Computed values

According to RPBE, N3 Ti2 Zr1 [I4/mmm] has a density of states within about 0.2 eV of the Fermi level of 0.398 states/eV per atom. At the PBEsol level, a (110)-oriented Ag1 Co2 Ir1 surface [Pmmm] (film thickness 8.5 Å) shows a density of states within about 0.2 eV of the Fermi level of 1.224 states/eV per atom and a spin polarisation near the Fermi level of -46.64 %. According to PBE, a (001) slab of Ru (about 10 Å thick, with molybdenum in place of the outermost ruthenium) has a density of states within about 0.2 eV of the Fermi level of 1.212 states/eV per atom. According to PBE, the (110) surface of CoNiSi2 [P4/mmm] (5.9 Å film) has a density of states within about 0.2 eV of the Fermi level of 0.533 states/eV per atom. According to PBE, a (001)-oriented marcasite FeTe2 surface (film thickness 9.7 Å) (remark: doubtful) has a density of states within about 0.2 eV of the Fermi level of 0.855 states/eV per atom. According to PBE, a (001)-oriented tetragonal WSi2 surface (film thickness 3.9 Å) has a density of states within about 0.2 eV of the Fermi level of 1.094 states/eV per atom. According to LDA, NaTl-type LiZn [Fd-3m] has a density of states within about 0.2 eV of the Fermi level of 0.306 states/eV per atom and a mean Fermi velocity of 10.05 10⁵ m/s. At the r²SCAN level, a (10-11)-oriented Ca2 P1 surface [R-3m] (film thickness 14.2 Å) shows a density of states within about 0.2 eV of the Fermi level of 0.458 states/eV per atom.